DFT results

When PuCuFrS₃ (space group Cmcm) is calculated with HSE06, the computed direct band gap is 1.55 eV.
When Ca4ZrN4 (space group P-1) is calculated with GW (G0W0@r2SCAN), the computed direct band gap is 2.37 eV, the quasiparticle renormalization factor Z at the VBM is 0.73, the quasiparticle weight at the conduction band minimum is 0.80, the computed band gap including spin-orbit coupling is 2.26 eV and the computed minimum vertical band gap in the presence of SOC is 2.37 eV.
When NaTlIrF6 (space group P-31c) is calculated with HSE06, the computed direct band gap is 1.95 eV.
We ran HSE06 on RbCeZnTe3 (space group Cmcm) and found that its computed direct band gap is 2.31 eV.
When BiRb₃Sb₂O₆ (space group P-3m1) is calculated with HSE06, the computed direct band gap is 2.43 eV, the computed band gap including spin-orbit coupling is 1.77 eV and the computed minimum vertical band gap in the presence of SOC is 1.77 eV.
We ran r2SCAN+rVV10 on K3Pr2HoS6 (space group C2/m) (remark: 4f levels left out) and found that its computed direct band gap is 2.85 eV.
When ULa₂Sr₃As₆ (space group C2/m) is calculated with HSE06, the computed direct band gap is 1.19 eV, the computed band gap including spin-orbit coupling is 0.99 eV and the computed minimum vertical band gap in the presence of SOC is 1.04 eV.
When FeAg₂GdO₄ (space group P-3m1) is calculated with HSE06, the computed direct band gap is 2.39 eV.